Calculated properties

formula	space group	functional	remark	enthalpy of mixing ΔH_mix from the I4/mmm end members TiO2 and GeO2 [meV/atom]
TiGe3O8	#44	GGA-PBE	doubtful: it includes the strain energy of another functional's geometry	53.32